DFT results

HSEsol run on ScZr₂AgCu₂Al₃ in Amm2 finished: theoretical electronic band gap = 0.0 eV
rSCAN run on ScLa in P-6m2 finished: theoretical electronic band gap = 0.0 eV
HSEsol+SOC run on BaPtCu in P-6m2 finished: theoretical electronic band gap = 0.0 eV
r2SCAN+D3(BJ) run on copper zinc silicon sulfide in Pc finished: theoretical electronic band gap = 2.1 eV; vs observed: Cu2ZnSiS4 (orthorhombic, wurtzite-derived, Pmn21): band gap = 3.25 eV
HSE06 hybrid DFT run on NaPS₂ in Cc finished: theoretical electronic band gap = 2.5 eV
rVV10 run on V₂Sn₃S₇Se₃ in P3m1 finished: theoretical electronic band gap = 0.0 eV
HSE06 hybrid DFT run on LaScPt2Zn in I-4m2, -1.5% biaxial strain in the (001) plane finished: theoretical electronic band gap = 0.0 eV
r2SCAN meta-GGA run on ZrNi4Sn in F-43m, on the lattice of ZrNi4Zn finished: theoretical electronic band gap = 0.0 eV